First-principles data

gaseous TaCl4(dmae), name: tetrachloro(2-dimethylaminoethoxo)tantalum / ωB97X-D3(BJ) / min ∠Cl-Ta-N: 82 degrees / largest chlorine–tantalum–nitrogen bond angle: 173 degrees / min ∠Cl-Ta-O: 89 degrees / largest chlorine–tantalum–oxygen bond angle: 155 degrees / N–Ta–O angle: 73 degrees